PBEsol on HSE06 geometries gives a substitutional Cr impurity at the Zr site (Cr_Zr) in monoclinic zirconium oxide (charge +1, spin 1/2, about C1 symmetry, nucleus: Cr with 6 O at 1.62 to 2.28 Å, part of the defect and with the most spin) (remark: not checked against measurements) a CQ(⁵³Cr) of -28.2 MHz.

DD-PBE0 on HSE06 geometries predicts that a substitutional Cr impurity at the Zn site (Cr_Zn) in wurtzite zinc(II) oxide (P6₃mc) (charge +1, spin 3/2, about Cs symmetry, nucleus: Cr with 4 O at 1.88 to 1.92 Å, part of the defect and with the most spin) (remark: not checked against measurements) has a CQ(⁵³Cr) of -26.6 MHz.